compound, system, method, remark, Mo 3d5/2 core-level binding energy relative to EF (calibrated against one experimental peak) [eV], EB(Mo 3d5/2) − EB(substrate Mo 3d5/2) [eV]
Mo(110) surface with a 1/2 ML (2×1) oxygen overlayer in threefold sites, "surface Mo atom (bonded to 10 Mo, and to O of the adsorbate; 1.2 Å below the adsorbate-free surface's top heavy atom) beside reacted 2,2,6,6-tetramethyl-3,5-heptanedione (enol) (split into C11H19O2 (on Mo) and H (on O)), coverage 0.55 per nm²", RPBE ΔSCF on r2SCAN+rVV10 geometries, "its lab check passed, but had no case like this; other products may be lower", 227.69, -0.20